Calculated properties

Q: What does DFT-PBEsol give for HfTiNbN3 in I4mm (-1.5% biaxial strain in the (110) plane)?
A: The mean density of states in a window of roughly ±0.2 eV centred on EF is 0.380 states/eV per atom, the strain energy per atom is 10.70 meV atom⁻¹ and the half-trace of the in-plane stress tensor (compression negative) is -11.23 GPa.

Task: estimate the vdW-DF result for Re2Ag in Cmmm.
Answer: mean density of states in a window of roughly ±0.2 eV centred on EF 0.886 states/eV per atom